Formula & Space group & Case & Theory & Remark & Result & experimental value \\
\hline
LaIr$_{2}$B$_{2}$C & #139 & - & PET-MAD-S 1.6 (machine-learned potential) & - & volume per atom 13 Å³/atom & - \\
RbMgAgTe2 & I-4m2 & - & PET-OMat-S (machine-learned potential) & - & heat of formation -0.8 eV per atom & - \\
Rb$_{4}$K$_{2}$Au$_{4}$BrCl & #44 & - & r2SCAN+D4 & doubtful: it includes the strain energy of another functional's geometry & heat of formation -0.9 eV per atom & - \\
IrCu$_{3}$ & #221 & - & SevenNet-0 (machine-learned potential) & without LO-TO splitting & ω$_{max}$(Γ) 244 1/cm & - \\
VSnS$_{3}$Se & #156 & using the VPtS$_{3}$Se cell parameters & HSE06+D3(BJ) & - & net spin moment 0.2 Bohr magnetons per atom & - \\
SnCl$_{2}$ & #12 & biaxially strained by +1.2% in the (100) plane & r2SCAN+rVV10 & without LO-TO splitting & ω$_{max}$(Γ) 242 1/cm & - \\
BiSb$_{3}$Se$_{6}$ & #31 & - & r2SCAN+D3(BJ) & - & density 6.253 g/cc; mean nearest-neighbor separation 2.681 angstrom; unit-cell parameter a 4.026 angstrom; lattice parameter b 11.98 angstrom; c lattice constant 11.54 angstrom; average bond length from Sb to its 3 closest atoms 2.715 angstrom & - \\
MgZn2SbS4 & I-42m & - & r2SCAN+SOC & - & DOS within ~0.2 eV of E$_{F}$ 0.654 states/eV per atom & - \\
NaGeCl3 & R3c & - & DFT (PBEsol) & without LO-TO splitting & ω$_{max}$(Γ) 290 1/cm & - \\
Ni$_{3}$V$_{2}$O$_{8}$ & #2 & - & MS0 & - & net spin moment 0.3 Bohr magnetons per atom & - \\
PbSnS$_{2}$ & #166 & biaxially strained by +1.5% in the (0001) plane & r2SCAN meta-GGA & - & unit-cell parameter a 4.232 angstrom; c lattice constant 20.10 angstrom; density 6.234 g/cc; mean nearest-neighbor separation 2.947 angstrom; minimum first-shell distance around Sn 2.931 angstrom; distance from Sn to its farthest first-shell neighbor 2.931 angstrom & unstrained PbSnS2 (teallite, Pnma): density 6.36 g/cm³ \\
CdSeO$_{4}$ & #31 & - & r2SCAN+rVV10 & - & calculated E$_{g}$ 2.9 eV & - \\